{"compound": "CdGePSb", "space_group": "I212121", "method": "PET-OMat-S (machine-learned potential)", "VRH shear modulus G [GPa]": 24.06, "Hill-averaged Young's modulus [GPa]": 61.91, "Poisson's ratio (Hill)": 0.287, "longitudinal wave speed cL in a polycrystal [km s⁻¹]": 3.986, "polycrystalline transverse sound velocity [km s⁻¹]": 2.179, "Debye temperature from elastic constants [K]": 239.2}
{"compound": "TiOF2", "space_group": "P4/mmm", "method": "GGA-PBEsol", "VRH shear modulus G [GPa]": 72.59, "Hill-averaged Young's modulus [GPa]": 185.7, "second-order elastic constant C11 [GPa]": 310.2, "second-order elastic constant C12 [GPa]": 19.99, "second-order elastic constant C13 [GPa]": 29.38}
{"compound": "FePt3Co8", "space_group": "P2/m", "method": "PET-OMat-S (machine-learned potential)", "VRH shear modulus G [GPa]": 94.78, "Hill-averaged Young's modulus [GPa]": 230.4, "Poisson's ratio (Hill)": 0.216, "longitudinal wave speed cL in a polycrystal [km s⁻¹]": 4.565, "polycrystalline transverse sound velocity [km s⁻¹]": 2.748, "Debye temperature from elastic constants [K]": 392.3}
{"compound": "ScMn3Au12", "space_group": "P4/mmm", "method": "MACE-MPA-0 (machine-learned potential)", "remark": "not the ground state", "VRH shear modulus G [GPa]": 24.69, "Hill-averaged Young's modulus [GPa]": 69.21, "second-order elastic constant C11 [GPa]": 138.8, "second-order elastic constant C12 [GPa]": 103.0, "second-order elastic constant C13 [GPa]": 107.7, "second-order elastic constant C33 [GPa]": 140.7}
{"compound": "CaCl2", "space_group": "Pnma", "method": "r²SCAN", "VRH shear modulus G [GPa]": 8.08, "Hill-averaged Young's modulus [GPa]": 20.23, "Poisson's ratio (Hill)": 0.253, "longitudinal wave speed cL in a polycrystal [km s⁻¹]": 3.410, "polycrystalline transverse sound velocity [km s⁻¹]": 1.962, "Debye temperature from elastic constants [K]": 210.5}
{"compound": "Ba4Pd4Li3AuZn4", "space_group": "R3m", "method": "PET-OMat-S (machine-learned potential)", "VRH shear modulus G [GPa]": 13.94, "Hill-averaged Young's modulus [GPa]": 37.17, "second-order elastic constant C11 [GPa]": 70.35, "second-order elastic constant C12 [GPa]": 36.65, "second-order elastic constant C13 [GPa]": 19.63, "second-order elastic constant C33 [GPa]": 51.83}
{"compound": "CrPO4", "space_group": "Cmcm", "system": "P = 15 GPa", "method": "MACE-MPA-0 (machine-learned potential)", "VRH shear modulus G [GPa]": 90.50, "Hill-averaged Young's modulus [GPa]": 235.1, "Poisson's ratio (Hill)": 0.299, "longitudinal wave speed cL in a polycrystal [km s⁻¹]": 8.711, "polycrystalline transverse sound velocity [km s⁻¹]": 4.666, "Debye temperature from elastic constants [K]": 725.3}
{"compound": "Ba3Mg2Cu2As4", "space_group": "P-3m1", "system": "in the unit cell of Ba3Mg2Cu2Sb4", "method": "GGA-PBEsol", "VRH shear modulus G [GPa]": 17.54, "Hill-averaged Young's modulus [GPa]": 42.26, "second-order elastic constant C11 [GPa]": 45.27, "second-order elastic constant C12 [GPa]": 20.93, "second-order elastic constant C13 [GPa]": 6.48, "second-order elastic constant C33 [GPa]": 56.22}
{"compound": "Ir8Ni", "space_group": "I4/mmm", "method": "GFN1-xTB (tight binding)", "VRH shear modulus G [GPa]": 68.11, "Hill-averaged Young's modulus [GPa]": 179.7, "second-order elastic constant C11 [GPa]": 282.0, "second-order elastic constant C12 [GPa]": 107.6, "second-order elastic constant C13 [GPa]": 111.0, "second-order elastic constant C33 [GPa]": 269.0}
{"compound": "Zr2Pt6B", "space_group": "Fm-3m", "system": "on the lattice of V2Pt6B", "method": "MACE-MPA-0 (machine-learned potential)", "VRH shear modulus G [GPa]": 20.68, "Hill-averaged Young's modulus [GPa]": 60.59, "second-order elastic constant C11 [GPa]": 382.0, "second-order elastic constant C12 [GPa]": 237.4, "second-order elastic constant C44 [GPa]": 5.70, "Poisson's ratio (Hill)": 0.465}
{"compound": "TiPtO4", "space_group": "P2/m", "method": "SevenNet-l3i5 (machine-learned potential)", "VRH shear modulus G [GPa]": 91.95, "Hill-averaged Young's modulus [GPa]": 243.9, "Poisson's ratio (Hill)": 0.326, "longitudinal wave speed cL in a polycrystal [km s⁻¹]": 6.807, "polycrystalline transverse sound velocity [km s⁻¹]": 3.458, "Debye temperature from elastic constants [K]": 518.1}
{"compound": "CdAl2O4", "space_group": "P-42m", "method": "GGA-PBEsol", "VRH shear modulus G [GPa]": 37.53, "Hill-averaged Young's modulus [GPa]": 101.0, "second-order elastic constant C11 [GPa]": 135.5, "second-order elastic constant C12 [GPa]": 110.1, "second-order elastic constant C13 [GPa]": 79.76}
{"compound": "Fe2Al3", "space_group": "I4/mmm", "method": "MACE-MPA-0 (machine-learned potential)", "VRH shear modulus G [GPa]": 97.89, "Hill-averaged Young's modulus [GPa]": 240.9, "second-order elastic constant C11 [GPa]": 228.1, "second-order elastic constant C12 [GPa]": 118.4, "second-order elastic constant C13 [GPa]": 105.2, "second-order elastic constant C33 [GPa]": 228.6}
{"compound": "NbMnGa", "space_group": "P63/mmc", "method": "MACE-MPA-0 (machine-learned potential)", "VRH shear modulus G [GPa]": 62.09, "Hill-averaged Young's modulus [GPa]": 162.3, "second-order elastic constant C11 [GPa]": 237.2, "second-order elastic constant C12 [GPa]": 104.6, "second-order elastic constant C13 [GPa]": 86.68, "second-order elastic constant C33 [GPa]": 232.5}
{"compound": "Ru4Cu3Ag2", "space_group": "Imm2", "method": "PET-OMat-S (machine-learned potential)", "VRH shear modulus G [GPa]": 41.54, "Hill-averaged Young's modulus [GPa]": 114.3, "Poisson's ratio (Hill)": 0.376, "longitudinal wave speed cL in a polycrystal [km s⁻¹]": 4.439, "polycrystalline transverse sound velocity [km s⁻¹]": 1.977, "Debye temperature from elastic constants [K]": 275.1}
{"compound": "ordered Cd0.125Zn0.875Te", "space_group": "R3m", "method": "MACE-MPA-0 (machine-learned potential)", "VRH shear modulus G [GPa]": 18.77, "Hill-averaged Young's modulus [GPa]": 49.31, "second-order elastic constant C11 [GPa]": 74.07, "second-order elastic constant C12 [GPa]": 31.14, "second-order elastic constant C13 [GPa]": 26.15, "second-order elastic constant C33 [GPa]": 81.33}